DFT results

When the gas-phase reaction Al(CH3CH(CH2)CH3)2(iPr-amd) → Al(CH3CH(CH3)NC(CH3)NCHCH3)(CH3CH(CH2)CH3)2 + CH3 (iPr-amd: N,N'-diisopropylacetamidinate) is calculated with r2SCAN-D4//PBE0-D3(BJ) (remark: not checked against measurements), the reaction enthalpy at 298 K is 281.2 kJ/mol. When the gas-phase reaction Ti(OMe)4(py) → Ti(OMe)4 + pyridine (py: pyridine) is calculated with r2SCAN-D4//PBE0-D3(BJ) (remark: not checked against measurements), the bond dissociation enthalpy at 298 K is 52.2 kJ/mol.